First-principles data

single Ir adatom on monolayer h-BN
functional: r²SCAN+rVV10
remark: functionals disagree on its spin
shortest adatom–B bond length at the saddle point of the hop with the lowest activation energy: 2.17 angstrom
elevation above the unadsorbed surface's outermost atom at the activated state of the easiest hop: 2.22 angstrom
net Bader charge at the saddle point of the lowest-energy hopping path: -0.05 e
absolute Hirshfeld spin moment of the adatom at the saddle point of the easiest hop: 2.67 Bohr magnetons